Within r2SCAN with semicore states, an O atom (bonded to 1 In and 3 Zn at 1.91 to 2.14 Å) in reduced-density amorphous InGaZnO4 (ρ = 5.53 g cm⁻³) (undefected host, quenched structure no. 1) (remark: such values missed their lab check; a learned potential made the glass; the sign means little, as η is near 1) is found to have an oxygen-17 quadrupolar coupling C_Q of 2.44 MHz.